Simulation summary

orthorhombic BaMn2Pb2 (#69) by DFT (r2SCAN) → magnetic moment 1.6 μ_B/atom
cubic Co4N (tetracobalt nitride) (#221), +1.5% biaxial strain in the (111) plane by TASK → magnetic moment 1.4 μ_B/atom
TaFePtPd (I-4m2), +2% biaxial strain in the (001) plane, other dimensions held by DFT (r2SCAN) → magnetic moment 0.5 μ_B/atom
triclinic Hg2MnZnS2Se2 (#1), +3% biaxial strain in the (001) plane, other dimensions held by hybrid DFT (HSE06) → magnetic moment 0.0 μ_B/atom